Calculations on rhombohedral lithium calcium vanadium nitride (Li3CaVN3) in R-3 with r2SCAN + spin-orbit coupling yield a spin splitting of the valence band of 0.00 meV, a valence-band spin-splitting coefficient α of 0.00 eV Å, a spin splitting of the conduction band of 0.00 meV and a linear spin-splitting coefficient of the conduction band of 0.00 eV Å. Calculations on orthorhombic Sr-La-Pt-Au compound SrLaPtAu in Amm2 with r²SCAN yield a density of states at the Fermi energy including spin-orbit interaction of 0.71 per eV per atom. Calculations on monoclinic Ni2Ge3O8 in C2/m with r2SCAN+U yield an electron effective mass along [010] of 0.37 m_0, an electron effective mass along a direction 23° from [001] of 0.40 m_0 and an effective mass of conduction electrons along a direction inclined 23° to the reciprocal lattice vector a* of 0.49 m_0. Calculations on LaCdSnH in P4/nmm with r²SCAN yield a CIE 1976 lightness of 79, an a* of -2, a yellowness (b*) of -1 and a C* of 2. With r²SCAN, we obtain for orthorhombic La-Ni-In compound LaNi4In in Cmmm an intraband plasma frequency of 3.34 eV, an RMS Fermi velocity of 3.69 ×10⁵ m/s, an interconnect figure of merit ρλ of 17.4 ×10⁻¹⁶ Ω m², a smallest intraband plasma frequency of 3.27 eV, a plasma frequency along the direction where it is highest of 3.41 eV and a resistivity × MFP along the best axis of 16.7 ×10⁻¹⁶ Ω m². With r²SCAN, we obtain for tetragonal Fe-Pt-Cu compound FePtCu2 in I-4m2 a μ_Fe of 3.31 Bohr magnetons and a μ_Pt of 0.31 Bohr magnetons. Calculations on hexagonal Ag-Al compound AgAl in P-6m2 with r²SCAN yield an absorption cross section per unit volume of a small sphere in water from 400 to 700 nm of 8.1 μm²/μm³ and an absorption cross section per unit volume of a small sphere in water from 700 to 1350 nm of 3.2 μm²/μm³. With r²SCAN, we obtain for rhombohedral Li-Cd-Pb compound Li6CdPb in R-3m a CIE 1976 lightness of 81, an a* of 7, a yellowness (b*) of 31 and a C* of 32. Calculations on tetragonal NiAg2Ba2O2Se2 in I4/mmm with r²SCAN yield a pressure derivative of the band gap of 41.1 meV/GPa, a calculated volumetric deformation potential of the energy gap of -2.69 eV, a calculated rate of change of the minimum vertical gap with the natural logarithm of volume of -2.69 eV, a logarithmic derivative of the magnetic moment with respect to volume of 0.06 and a bulk modulus of 65.3 GPa. Calculations on cubic manganese nickel carbide (Mn22NiC6) in Fm-3m with r²SCAN yield a partial DOS of Mn 3d states at E_F per eV and Mn atom of 0.57, a partial DOS of Ni 3d states at E_F per eV and Ni atom of 0.33 and a partial DOS of C 2p states at E_F per eV and C atom of 0.092. With r2SCAN+rVV10, we obtain for orthorhombic mercury zinc telluride (HgZnTe2) in Pmn2_1 a B_0 of 47 GPa. With r2SCAN+rVV10, we obtain for orthorhombic barium calcium manganese selenide (BaCa2MnSe4) in Cmcm a hole effective mass along the c axis of 0.59 m_0, a m_h* along a of 3.5 m_0 and a hole effective mass along the b axis of 15 m_0. Calculations on orthorhombic hafnium iron nitride (Hf3FeN) in Cmcm with r²SCAN yield a principal EFG component V_zz at the Fe site of -4.42 ×10²¹ V/m², an electric field gradient asymmetry η at the iron nucleus of 0.86, a principal EFG component V_zz at the N site of 0.83 ×10²¹ V/m², an electric field gradient asymmetry η at the nitrogen nucleus of 0.36, a magnitude of C_Q(N) of 0.413 MHz and a position of the highest-frequency peak in the nitrogen NQR spectrum of 0.346 MHz. With r2SCAN+rVV10, we obtain for monoclinic potassium sodium indium chloride (KNa2In3Cl6) in C2/m an electron effective mass along [010] of 0.60 m_0, an electron effective mass along the c axis of 1.1 m_0 and an effective electron mass along a* of 7.8 m_0. Calculations on tetragonal YMg2CBi in P4/mmm with r²SCAN yield a Mg–C nearest-neighbor distance of 2.25 Å, an Y–C nearest-neighbor distance of 2.49 Å and an Y–Bi nearest-neighbor distance of 3.18 Å. Calculations on orthorhombic Rb-Mg-Zn-Bi compound Rb2MgZnBi2 in Ibam with r2SCAN+rVV10 yield an energy above the convex hull of 23 meV/atom, a cohesive energy per atom of 2.18 eV atom⁻¹, a crystal density of 5.59 g/cm^3 and a formation energy E_f calculated with spin–orbit coupling (SOC) of -0.450 eV atom⁻¹.